According to PBE+D3(BJ), the (100) face of orthorhombic Cd2Hg3SeTe4 in Imm2 (9.1 Å thin film) (remark: doubtful: it includes the strain energy of another functional's geometry) has a surface energy γ of 0.32 J/m².
At the GGA-PBE level, the (001) face of C49-TiSi2 (10.6 Å thin film) shows a DOS within ~0.2 eV of E_F of 0.319 states/eV per atom.